First-principles data

Crystal, Symmetry, Method, Energy of formation [eV per atom]
FrInS2, "C2/c, #15", DFT-r2SCAN, -1.13
BaSr3Sn2S8, "C2, #5", MACE-MPA-0 (machine-learned potential), -1.41
AsVO4, "I4_1/amd, #141", DFT-PBEsol, -1.69
LuAg2In, "Fm-3m, #225", DFT-PBEsol, -0.36